Relaxed structures from a DFT study of an O vacancy near the interface of amorphous Al2O3 on monolayer MoS2

They can include metastable forms and reference structures, such as a clean host or a free molecule. Learned potentials proposed many of the starting structures, and made any amorphous part.

A periodic cell (Al120H16Mo32O187S64), relaxed in HSE06+D3(BJ):
419
Lattice="12.6898 10.9897 0 -12.6898 10.9897 0 0 0 19.6064" pbc="T T T"
S 0.461 7.217 1.55
S 0.442 1.738 1.615
S -4.302 4.47 1.563
S -1.121 4.472 1.558
S 2.041 4.467 1.582
S -5.888 7.213 1.575
S -2.724 7.227 1.567
S 3.641 7.206 1.559
S 6.803 7.21 1.568
S -10.628 9.955 1.575
S -7.463 9.958 1.569
S -4.302 9.961 1.576
S -1.161 9.964 1.59
S 2.058 9.958 1.58
S 5.224 9.959 1.564
S 8.388 9.96 1.562
S -9.05 12.715 1.562
S -5.884 12.71 1.567
S -2.715 12.709 1.58
S 0.435 12.729 1.64
S 3.634 12.716 1.569
S 6.803 12.714 1.563
S 9.975 12.712 1.565
S -7.472 15.455 1.563
S -4.299 15.455 1.565
S -1.118 15.455 1.571
S 2.038 15.454 1.597
S 5.214 15.455 1.571
S -2.72 18.209 1.562
S 0.466 18.2 1.554
S 3.641 18.193 1.567
S -1.152 20.949 1.573
Mo -2.709 3.563 3.099
Mo 0.454 3.572 3.127
Mo 3.633 3.552 3.108
Mo -4.3 6.295 3.105
Mo -1.126 6.305 3.088
Mo 2.048 6.305 3.097
Mo 5.217 6.291 3.106
Mo -9.043 9.033 3.104
Mo -5.882 9.047 3.114
Mo -2.724 9.048 3.126
Mo 0.443 9.041 3.096
Mo 3.646 9.031 3.1
Mo 6.809 9.046 3.104
Mo 9.97 9.049 3.11
Mo -10.637 11.802 3.099
Mo -7.472 11.794 3.103
Mo -4.306 11.794 3.112
Mo -1.141 11.789 3.131
Mo 2.051 11.802 3.111
Mo 5.219 11.793 3.101
Mo 8.387 11.792 3.098
Mo 11.554 11.787 3.11
Mo -5.888 14.542 3.106
Mo 3.634 14.54 3.118
Mo 6.804 14.542 3.107
Mo -2.712 14.551 3.109
Mo 0.454 14.561 3.149
Mo -4.3 17.286 3.1
Mo -1.125 17.295 3.092
Mo 2.049 17.293 3.108
Mo 5.218 17.281 3.114
Mo 0.446 20.031 3.091
S 0.458 1.722 4.645
S -4.294 4.463 4.645
S -1.134 4.5 4.631
S 2.051 4.484 4.649
S -5.883 7.211 4.648
S -2.707 7.207 4.641
S 0.457 7.214 4.634
S 3.633 7.207 4.645
S 6.805 7.212 4.641
S -10.65 9.949 4.599
S 2.04 9.943 4.599
S -7.471 9.965 4.647
S 5.222 9.96 4.641
S 8.388 9.966 4.647
S -9.055 12.706 4.633
S -5.892 12.712 4.648
S -2.725 12.721 4.647
S 3.643 12.701 4.639
S 6.805 12.708 4.642
S 9.975 12.718 4.626
S -7.471 15.452 4.647
S -4.301 15.458 4.646
S -1.14 15.494 4.642
S -2.71 18.205 4.633
S 0.457 18.209 4.636
S -1.127 20.947 4.643
S -4.306 9.967 4.662
S -1.128 9.952 4.658
S 0.459 12.709 4.666
S 2.056 15.474 4.665
S 5.222 15.45 4.653
S 3.635 18.2 4.651
H 2.082 10.464 6.632
H -10.756 10.68 6.615
H -4.369 6.941 6.78
H -4.276 17.893 6.758
H 8.827 12.645 6.953
H -3.44 13.2 7.16
O -1.306 3.457 7.273
H 3.288 13.223 7.346
H -9.503 13.258 7.315
O -1.254 14.473 7.335
O 2.235 2.614 7.354
O 2.314 13.508 7.359
O 2.34 10.748 7.519
O -10.48 10.925 7.505
O -4.18 6.831 7.718
O -2.071 9.028 7.667
O -7.954 13.01 7.743
O -0.993 17.545 7.684
O -4.095 17.82 7.702
O -2.106 20.109 7.674
O -0.403 0.632 7.801
O -1.008 6.456 7.765
O 9.319 12.543 7.766
O 4.749 12.933 7.849
O 3.975 4.791 7.907
O -0.288 11.543 7.855
O -3.125 12.679 7.901
O 0.762 19.858 7.862
Al -1.593 1.967 8.036
O 1.1 5.28 8.031
O 0.812 8.791 7.977
O -5.944 15.493 8.001
O 6.611 15.497 8.039
O 3.834 15.688 8.144
Al -0.654 15.862 8.114
O 1.104 16.28 8.09
Al -0.636 4.745 8.183
Al -2.428 7.438 8.188
Al -0.65 9.787 8.239
Al 1.41 12.181 8.2
Al -1.282 13.016 8.243
Al -2.415 18.512 8.186
Al -0.67 20.853 8.228
Al 1.254 1.352 8.26
Al 2.372 4.127 8.303
Al 0.798 18.101 8.301
O 2.726 18.535 8.337
Al 0.795 7.036 8.392
O -8.181 9.879 8.38
Al 5.242 14.523 8.446
Al -7.373 14.575 8.36
O 5.728 7.126 8.531
O 2.805 7.446 8.481
Al -10.187 9.372 8.463
O 4.597 9.835 8.498
Al 2.173 14.928 8.493
Al -5.599 6.033 8.604
O -7.113 7.087 8.558
Al 2.585 9.232 8.566
Al -7.514 11.583 8.647
Al -5.503 17.021 8.599
Al 5.192 11.526 8.789
Al 3.928 17.332 8.764
Al 4.111 6.294 8.932
O -5.841 12.05 9.079
O 0.547 13.663 9.123
O 0.44 2.731 9.239
O 6.843 12.021 9.239
Al -7.23 8.694 9.316
Al 5.58 8.647 9.387
Al -4.135 12.407 9.352
Al 8.614 12.403 9.428
O 2.344 11.964 9.695
O -10.395 12.157 9.686
O -2.041 1.912 9.772
O -1.099 15.808 9.847
O -1.124 4.674 9.895
O -2.599 7.116 9.886
O -2.551 18.197 9.892
O 2.697 3.902 10.025
O -0.669 9.872 10.031
O -1.718 12.911 9.999
O 0.248 18.29 9.993
O -0.63 20.933 10.023
O 0.204 7.22 10.081
O -5.877 9.376 10.144
O 9.345 10.948 10.135
O -3.318 11.042 10.116
O -10.554 9.693 10.217
O -7.397 14.347 10.155
O 5.247 14.291 10.232
O 2.611 14.619 10.181
O -5.148 6.166 10.309
O 6.923 9.301 10.292
O -5.034 17.177 10.304
O 2.262 9.474 10.388
O -7.846 11.529 10.437
O 3.691 17.072 10.522
Al 1.722 2.588 10.583
O 4.869 11.4 10.64
Al 1.544 13.257 10.648
O -4.642 13.567 10.597
Al -0.881 3.016 10.671
Al -1.218 6.247 10.742
O 8.038 13.548 10.667
O -8.082 8.542 10.847
Al 11.08 11.237 10.772
Al -1.449 11.275 10.816
Al -6.469 12.903 10.823
Al -0.971 14.32 10.757
Al -1.142 17.392 10.75
O 4.704 8.486 10.906
Al -9.579 11.18 10.899
Al 6.269 12.879 10.902
Al 0.593 19.821 10.89
Al 4.102 4.633 10.956
Al 0.411 8.764 10.979
Al -4.519 10.116 10.959
Al 3.112 11.112 11.012
Al 8.274 10.061 11.133
Al 3.979 15.358 11.107
Al -3.791 7.079 11.272
Al -3.726 18.122 11.311
O -0.236 1.218 11.378
O 0.227 11.836 11.412
Al 3.429 18.488 11.607
O -3.619 8.809 11.688
Al 5.732 9.893 11.69
Al -7.1 9.979 11.663
O 0.576 3.335 11.788
Al -5.875 5.591 11.799
Al 3.201 8.365 11.83
O 0.469 14.181 11.832
Al -5.873 16.659 11.755
O 9.216 8.799 11.864
O -5.656 11.196 11.901
O 7.11 11.136 12.02
Al -3.888 14.131 12.05
O -2.098 3.395 12.059
O -2.554 6.072 12.057
O -10.11 12.727 12.071
Al 8.856 14.102 12.088
O -2.175 14.556 12.053
O -2.423 17.228 12.102
O 1.781 18.892 12.093
O 2.636 12.567 12.188
O -0.109 16.655 12.223
O 5.299 5.05 12.288
O -0.208 5.704 12.288
O 1.53 8.091 12.311
O -0.856 8.354 12.329
O -8.804 10.394 12.347
O 5.305 15.909 12.291
O -0.606 19.398 12.294
O 3.678 10.093 12.462
O -2.075 10.843 12.47
O 10.57 10.806 12.489
O 2.845 4.51 12.576
O 5.901 13.232 12.647
O -6.801 13.295 12.573
O -5.006 15.341 12.646
O 2.871 15.311 12.633
O -4.968 6.786 12.727
O 7.744 6.822 12.725
O 7.71 15.294 12.679
Al 0.704 1.645 12.823
Al -2.339 9.131 12.896
Al 0.731 12.5 12.957
Al 0.998 4.49 13.074
Al -1.759 4.847 13.072
O -6.511 9.069 13.099
Al 1 15.393 13.085
Al -1.754 15.954 13.111
Al 0.489 18.129 13.091
Al -2.087 20.1 13.068
Al 0.271 7.179 13.197
O 6.181 9.059 13.206
O -3.882 12.799 13.169
O 8.813 12.791 13.231
O 3.86 7.352 13.295
O 4.027 18.101 13.282
Al 3.184 2.765 13.546
O -11.324 11.062 13.623
Al 7.106 12.224 13.644
Al -5.623 12.271 13.57
Al 3.2 13.688 13.627
Al -6.626 14.834 13.64
Al -2.399 12.041 13.699
Al 10.325 12.046 13.682
Al 6.104 14.785 13.694
Al -9.583 10.856 13.786
Al 3.319 5.745 13.886
Al 3.088 10.841 13.924
O 1.367 11.029 13.875
Al 3.407 16.562 13.979
O -0.687 1.549 14.068
O 1.468 2.897 14.088
Al -4.538 5.716 14.074
O 1.469 5.946 14.139
Al -7.781 8.424 14.085
O -0.724 12.553 14.085
O 1.463 13.829 14.129
Al -4.603 16.73 14.081
O 1.579 16.851 14.09
Al 4.893 8.456 14.201
O -0.518 4.332 14.314
O -3.043 4.731 14.315
O -3.363 8.861 14.341
O -0.514 15.339 14.298
O -3.072 15.812 14.302
O 4.336 3.878 14.398
O 9.456 8.636 14.479
O 4.35 14.86 14.475
O -8.994 12.306 14.575
O -0.578 18.123 14.608
O -0.753 7.121 14.745
Al -5.212 9.211 14.679
O -5.774 10.948 14.744
O 3.751 12.284 14.66
Al 7.495 9.141 14.777
O -9.046 9.519 14.827
O 6.953 10.898 14.821
O -5.817 13.641 14.771
O 6.879 13.596 14.837
O 6.597 16.234 14.789
O -6.158 16.268 14.775
O -0.986 20.728 14.793
O 3.679 9.573 15.005
O -0.995 9.758 15.027
Al -12.441 10.964 14.978
Al 0.229 10.948 15.187
O 9.792 11.41 15.194
O -2.928 11.453 15.21
Al -0.083 2.82 15.36
O -6.66 8.27 15.408
Al -0.138 13.831 15.393
O 6.026 8.257 15.505
Al 0.042 16.641 15.643
Al 0.055 5.61 15.669
O 3.617 5.899 15.704
O -4.142 6.567 15.662
O -4.25 17.569 15.702
Al -2.594 18.133 15.746
Al -2.465 6.999 15.849
O 3.649 16.847 15.772
Al -0.14 19.368 15.903
Al -2.77 4.281 16.033
Al -0.195 8.397 16.049
Al -2.716 9.791 15.97
Al 10.032 9.795 15.997
Al -2.807 15.355 16.024
O 1.156 20.617 16.039
Al 4.411 4.358 16.126
O 0.526 1.269 16.19
O -1.873 2.772 16.229
O -1.913 13.83 16.23
Al 4.436 15.329 16.233
O 1.139 9.628 16.267
O 0.478 12.314 16.291
Al -8.619 12.446 16.312
Al -9.813 9.536 16.404
O 8.257 9.625 16.435
O -4.493 9.658 16.395
Al 4.092 12.434 16.42
O -1.698 16.682 16.37
O 0.694 4.092 16.458
O -1.651 5.561 16.49
Al -5.694 13.768 16.534
O 0.666 15.119 16.46
Al -5.57 5.511 16.554
O 0.938 7.004 16.598
Al 2.872 9.556 16.561
Al -5.647 11.043 16.588
Al 7.034 13.745 16.593
Al -5.622 16.511 16.564
O 0.969 18.001 16.562
O 3.361 3.03 16.73
Al 7.075 11.012 16.652
Al -2.867 12.398 16.677
Al 9.862 12.353 16.67
O -1.764 19.349 16.71
O -4.344 4.129 16.783
O -1.87 8.332 16.788
O -6.976 12.33 16.812
O 3.362 14.015 16.802
O -4.379 15.142 16.761
O 5.744 12.308 16.898
Al 2.633 6.621 17.041
O -6.817 15.102 16.984
O 5.92 15.089 17.037
Al 2.644 17.623 17.047
Al -7.099 8.104 17.097
O -9.671 11.189 17.114
O 8.175 12.424 17.139
O -4.562 12.46 17.108
Al 5.566 8.08 17.192
O -9.049 8.158 17.222
O 2.997 11.228 17.23
O 3.632 8.138 17.311
O -2.169 10.997 17.481
O 10.587 10.955 17.458
Al 2.007 3.817 17.57
O -6.34 6.684 17.592
O -6.771 9.809 17.627
Al -11.306 11.775 17.615
Al 1.976 14.844 17.585
O 6.318 6.655 17.665
O 5.955 9.781 17.703
Al 1.355 11.826 17.713
H 11.367 10.807 18.018
O 2.646 5.296 18.13
H -1.411 10.869 18.07
O 2.628 16.312 18.158
H -7.326 10.241 18.278
H 5.507 10.194 18.444
O 1.578 2.348 18.512
O -12.305 10.78 18.589
O 1.541 13.409 18.566
O 0.337 10.888 18.724
H 0.609 10.101 19.189
H 0.692 21.138 19.236
H 1.071 2.35 19.34
H 1.035 13.429 19.394
